First-principles data

At the GGA-PBEsol level, the band of the twist of CH2 bonded to C and N (mixed with the wag of CH2 bonded to C and N; one mode per cell) at the reacting site after the step (O)2Hf(NEtMe)2* + H2O → (O)2Hf(NEtMe)(OH)* + HNEtMe (earlier: Hf(NEtMe)4 binds at O-H and loses NEtMe as HNEtMe, then the grafted group loses NEtMe as HNEtMe to another O-H) on amorphous SiO2 with 4.1 OH per nm² (1.5 nm² cell) (remark: not checked against measurements; one small patch, and a learned potential made the glass; the product may have lower forms; rough, from few k-points) shows an infrared intensity per cell, sum of the two in-plane polarizations of 7.4 km/mol.
At the rev-vdW-DF2 level, the band of the Si-N stretch of NH2 bonded to Si (mixed with the motion of the slab's own bonds; 2 modes per cell) at the reacting site after the step N-H* + RuCp2 → N-Ru(C5H5)* + CpH on NH2/NH-terminated β-Si3N4(0001) (6.0 NH2 nm⁻², 6.0 NH nm⁻²) (simulation cell of 1.5 nm²) (remark: not checked against measurements; the product may have lower forms) shows an integrated IR absorption intensity per cell, polarised along the surface normal of 8.0 km/mol.
At the rev-vdW-DF2 level, the band of the antisymmetric C-H stretch of CH3 bonded to Si (6 modes per cell) at the reacting site after the step N-H* + SiMe3(NMe2) → N-SiMe3* + HNMe2 on aminated monoclinic HfO2(001) with surface densities of 3.8 bridging NH2/nm² and 3.8 bridging OH/nm² (simulation cell of 1.1 nm²) (remark: not checked against measurements; the product may have lower forms) shows an integrated IR absorption intensity per cell, polarised along the surface normal of 30 km/mol.
At the r2SCAN+rVV10 level, the band of the Al-O stretch of O bonded to Al and Ga (mixed with the Ga-O stretch of O bonded to Al and Ga; one mode per cell) at the reacting site after the step AlMe2* → AlMe* + Me* (earlier: AlMe3 monomer dissociates at its bond to Me) on bare amorphous InGaZnO4 (simulation cell of 1.2 nm²) (remark: not checked against measurements; one small patch, and a learned potential made the glass; the product may have lower forms) shows an integrated IR absorption intensity per cell, polarised along the surface normal of 8.1 km/mol.
At the r2SCAN+rVV10 level, the band of the bend of CH bonded to two C and Hf (mixed with the C-C stretch of CH bonded to two C and Hf; antisymmetric deformation of CH3 bonded to N; the highest in wavenumber of 6 such; 2 modes per cell) at the reacting site after the step HfCp(NMe2)3 → Hf(C5H5)(NMe2)2* + NMe2* on bare p(2x2) Si(100) slab with buckled Si–Si dimers (simulation cell of 1.2 nm²) (remark: not checked against measurements; the product may have lower forms) shows an integrated IR absorption intensity per cell, polarised along the surface normal of 0.4 km/mol.
At the rev-vdW-DF2 level, the band of the bend of CH bonded to two C and Ir (mixed with the bend of CH bonded to two C and Pt; C-C stretch of CH bonded to two C and Pt; the highest in wavenumber of 6 such; one mode per cell) at the reacting site after the step Pt(MeCp)Me3 → Pt(MeCp)Me2* + Me* on Ir(111) (clean) (simulation cell of 1.0 nm²) (remark: not checked against measurements; other bonds also changed, which the equation doesn't show; the product may have lower forms) shows an integrated IR absorption intensity per cell, polarised along the surface normal of 1.1 km/mol.
At the rev-vdW-DF2 level, the band of the up-and-down vibration of H bonded to three Ru (one mode per cell) at the reacting site after the step N2H4 → NHNH2* + H* (N2H4 dissociates at a bond to H) on Ru(0001) (clean) (simulation cell of 1.0 nm²) (remark: not checked against measurements; the product may have lower forms) shows an integrated IR absorption intensity per cell, polarised along the surface normal of 0.2 km/mol.